First-principles data

Task: estimate the LDA result for the rhombohedral SnZnCTe (11$\bar{2}$0) surface [R3m, no. 160] (thickness t = 5.6 Å) (remark: doubtful: it includes the strain energy of another functional's geometry).
Answer: surface energy -0.29 J/m2

Task: estimate the LDA result for As substituting for N in InN [F-43m] (1 in 16) (remark: doubtful: it includes the strain energy of another functional's geometry).
Answer: substitution energy 1.32 eV

Q: What does PBE give for the orthorhombic ordered RuP$_{0.5}$As$_{0.5}$ (010) surface [Pmc2$_{1}$, no. 26] (thickness t = 6.5 Å)?
A: The surface energy is 1.88 J/m2.

Task: estimate the SevenNet-l3i5 (machine-learned potential) result for orthorhombic ordered Hf$_{0.5}$Ti$_{0.5}$Si$_{2}$ [F222, no. 22] (remark: without LO-TO splitting).
Answer: highest zone-center phonon 390 cm-1

Task: estimate the LDA result for monoclinic ordered GaP$_{0.5}$As$_{0.5}$ [P2, no. 3].
Answer: calculated widest gap near the Fermi level 1.067 eV and calculated gap between filled and empty levels 1.067 eV
As measured, GaP0.5As0.5 (alloy, F-43m) has a band gap of 2.05 eV.

Task: estimate the PBEsol result for GeSiO4 [Cmmm] (under -1.5% of biaxial strain in the (001) plane ({001} on the underlying tetragonal axes)).
Answer: lattice constant a 5.971 Å, lattice constant b 6.037 Å and lattice constant c 2.807 Å

Task: estimate the PBEsol result for a neutral N vacancy (site 8 of 8) in monoclinic GeSi$_{2}$N$_{4}$ [Pm, no. 6] (supercell size: 28 atoms).
Answer: mean outward shift of the defect site's first shell of neighbours -0.020 Å and largest shift of a host atom 0.053 Å

Q: What does r2SCAN give for orthorhombic BaCl$_{2}$ [Pnma, no. 62]?
A: The static dielectric constant is 9.8.
As measured, BaCl2 (Pnma) has a static permittivity of 11.4 (298 K, at 60 MHz).